Calculated properties

When Zn2CrFe3O8 in R-3m, #166 is calculated with PBE+U, the highest spin magnetic moment among all atomic sites is 4.290 μ_B.

When Mn2GeO4 in P212121, #19 is calculated with r²SCAN, the highest spin magnetic moment among all atomic sites is 4.560 μ_B.